Simulation summary

1. CuLuS$_{2}$ (space group P3m1, trigonal): r2SCANh net magnetization 0.00 Bohr magnetons per atom
2. Sr(OH)$_{2}$·H$_{2}$O (space group Imm2, orthorhombic): r2SCAN+rVV10 density 3.22 g/cm3, formation energy with respect to competing phases 47 meV per atom, E$_{coh}$ 4.11 eV atom⁻¹